formula  symmetry  system  theory  mean electron mass [electron masses]
As2OS2  P1  sheet, 1 layer  r²SCAN+rVV10  0.70